Simulation summary

Cd3PBrI2 (space group Pm) / hybrid DFT (HSE06) / theoretical smallest direct gap: 2.200 eV
trigonal Cs2Mg2Si2O7 (space group P-31m) / PBE0 / theoretical smallest direct gap: 6.878 eV
KCaCoH6 (space group F-43m) / DFT (PBEsol) / theoretical smallest direct gap: 1.767 eV
orthorhombic Sc5Al3N8 (space group Immm) / BEEF-vdW / theoretical smallest direct gap: 0.570 eV
trigonal Al6P3AsSb2 (space group P3m1) / hybrid DFT (HSE06) / theoretical smallest direct gap: 1.305 eV
YCuSnS3 (space group P21/m) / DFT (PBEsol) / theoretical smallest direct gap: 1.477 eV
monoclinic SiSSe (space group Cc) / HSE12s / theoretical smallest direct gap: 3.898 eV
cubic indium oxide, -1.2% (001) biaxial strain / hybrid DFT (HSE06) / theoretical smallest direct gap: 2.667 eV; vs observed: unstrained In2O3 (Ia-3): band gap = 2.6 eV
monoclinic Na2LiSe3 (space group Cm) / GW (G0W0 from HSE06) / theoretical smallest direct gap: 3.012 eV
zinc-blende CdTe (space group F-43m), +1.12% shear strain between [001] and [110] / r2SCANh / theoretical smallest direct gap: 1.611 eV; vs observed: unstrained CdTe (F-43m): band gap = 1.47 eV (direct)
8H-zinc sulfide (space group P63mc), -2.4% (10-10) biaxial strain / hybrid DFT (HSE06) / theoretical smallest direct gap: 3.356 eV / energy relative to the unstrained cell: 9.901 meV/atom / mean in-plane stress, positive in tension: -3.351 GPa; vs observed: unstrained ZnS (8H, P63mc): band gap = 3.83 eV
Al8NP7 (space group P-4m2) / TASK / theoretical smallest direct gap: 1.877 eV
trigonal Mg2Zn4S5Se (space group P3m1) / DFT (r2SCAN) / theoretical smallest direct gap: 2.306 eV
trigonal SrMgS2O8 (space group P-3m1) / hybrid DFT (HSE06) / theoretical smallest direct gap: 7.760 eV
orthorhombic Ca3SeC3 (space group Cmmm) / hybrid DFT (HSE06) / theoretical smallest direct gap: 1.099 eV / hole mass (harmonic mean over directions): 0.831 m_e
BaSrTe2 (space group R3m) / hybrid DFT (HSE06) / theoretical smallest direct gap: 2.966 eV
rhombohedral As2SSe2 (space group R-3m), +1.5% (0001) biaxial strain / rVV10 (remark: doubtful: the gap is so narrow that the bands may be crossed or inverted) / theoretical smallest direct gap: 0.111 eV
hexagonal LiIBr2 (space group P63/mmc), ε_[1-100] = +1%, uniaxial / DFT (PBEsol) / theoretical smallest direct gap: 0.625 eV
Li2MgCl2Br2 (space group Cmmm) / MS1 / theoretical smallest direct gap: 6.083 eV
monoclinic Mg3CdSSeTe2 (space group Cm), external pressure of 4 GPa / HSEsol / theoretical smallest direct gap: 2.428 eV
Al5Bi2AsSb2 (space group R3m) / r2SCAN0 / theoretical smallest direct gap: 1.405 eV
tetragonal BaAg2SiSe4 (space group I-42m), +1.5% (001) biaxial strain / hybrid DFT (HSE06) / theoretical smallest direct gap: 1.944 eV / energy relative to the unstrained cell: 2.659 meV/atom / mean in-plane stress, positive in tension: 1.081 GPa
rhombohedral zinc silicon nitride (space group R3m), external pressure of 5 GPa / r2SCAN+D3(BJ) / theoretical smallest direct gap: 1.316 eV
ullmannite-type IrSbSe (space group P213) / GW (G0W0 from r2SCAN) / theoretical smallest direct gap: 1.865 eV